DFT results

Q: What does Buckingham (force field) give for titanium(IV) oxide-B ((001) plane strained biaxially by -1%)?
A: The strain energy is 2.946 meV per atom and the average in-plane normal stress (+ tensile, − compressive) is -4.036 GPa.

Task: estimate the PET-OMat-S+D3(BJ) (machine-learned potential) result for rhombohedral moly disulfide (uniaxial strain ε = +3.6% along [11-20]).
Answer: strain energy 12.08 meV per atom and stress along the uniaxial loading direction (positive for tension) 6.072 GPa

Q: What does SCAN give for K2PdCl4 (potassium chloropalladite) in P4/mmm ((001) plane strained biaxially by -0.75%)?
A: The strain energy is 0.431 meV per atom and the average in-plane normal stress (+ tensile, − compressive) is -0.200 GPa.

Task: estimate the rigid-ion Morse (force field) result for cubic strontium titanium trioxide in Pm-3m (uniaxial strain ε = +3% along [111]).
Answer: strain energy 9.885 meV per atom and stress along the uniaxial loading direction (positive for tension) 8.683 GPa